Task: estimate the r²SCAN result for orthorhombic AlFeSc (Imma, orthorhombic).
Answer: atomic volume 16.2 A^3/atom

Task: estimate the a learned potential, quasi-harmonic to first order, on a structure that the potential relaxed and DFT didn't result for hexagonal MgO2Ti (P63/mmc, hexagonal).
Answer: average linear thermal expansion coefficient at room temperature (machine-learning potential) 8.0 10⁻⁶/K, linear thermal expansivity α averaged over 300–1000 K with a machine-learned force field 10.1 10⁻⁶/K, Grüneisen parameter γ at room temperature (MLIP) 1.52, constant-volume temperature derivative of pressure at room temperature from a machine-learned force field 4.88 MPa/K, MLIP-predicted coefficient of thermal expansion αa at room temperature 8.0 10⁻⁶/K and b-axis CTE at room temperature (ML potential) 8.0 10⁻⁶/K

Task: estimate the r²SCAN+rVV10 result for tetragonal LaMnSbTe (P4/nmm, tetragonal).
Answer: maximum atomic magnetic moment μ_max 4.18 μ_B, magnetization 0.00 T, magnitude of the spin polarisation of the Fermi-level density of states 0.00 % and ferromagnetic stabilization energy relative to the lowest competing magnetic order -145 meV per magnetic atom

Task: estimate the r²SCAN result for K2I3Cl (R-3m).
Answer: formation energy -1.25 eV/atom

Q: What does r²SCAN+rVV10 give for Cd3TeSe2 (Fdd2)?
A: The ρ_calc is 5.69 g/cm^3, the signed distance to the hull of all other phases (positive above) is 8 meV per atom and the E_coh is 2.63 eV/atom.

Q: What does r²SCAN give for rhombohedral Mn7Nb3V2 (R3m, rhombohedral)?
A: The bulk modulus B is 117 GPa.

Task: estimate the r²SCAN result for orthorhombic RhW2Zn (Pmmn, orthorhombic).
Answer: atomic volume 14.7 A^3/atom

Q: What does r²SCAN give for monoclinic Ga2O3Ta (Pc, monoclinic)?
A: The formation energy is -2.04 eV/atom.

Task: estimate the r²SCAN+U result for trigonal Hf2MnNO5Sc (P31m, trigonal) (remark: the magnetic order is undecided).
Answer: net magnetization 0.15 μ_B/atom

Q: What does r²SCAN+rVV10 give for MnNi2Bi (Pmna)?
A: The net magnetization is 0.59 μ_B/atom.

Q: What does r²SCANh give for Li31Mg7Mn6N26 (P1)?
A: The formation energy is -0.61 eV/atom.

Task: estimate the r²SCAN+rVV10 result for monoclinic ClO4PSn2 (P21, monoclinic).
Answer: bulk modulus B 21 GPa

Task: estimate the the RPA on a second structure type (on r²SCAN's orbitals) result for wurtzite AgBr (type: rock salt).
Answer: relative energy ΔE of the NaCl-type structure (RPA) -40 meV per atom

Task: estimate the r²SCAN+rVV10 result for orthorhombic SbSe3Ti (Pnma, orthorhombic) (remark: the magnetic order is undecided).
Answer: maximum atomic magnetic moment μ_max 0.78 μ_B, magnetization 0.10 T, magnitude of the spin polarisation of the Fermi-level density of states 100 % and ferromagnetic stabilization energy relative to the lowest competing magnetic order 1.1 meV per magnetic atom

Task: estimate the r²SCAN result for rhombohedral CaSn2 (R-3m, rhombohedral).
Answer: atomic volume 31.5 A^3/atom

Task: estimate the GGA-PBEsol result for hexagonal N4Ta2Zr3 (P63/mmc, hexagonal).
Answer: atomic volume 12.2 A^3/atom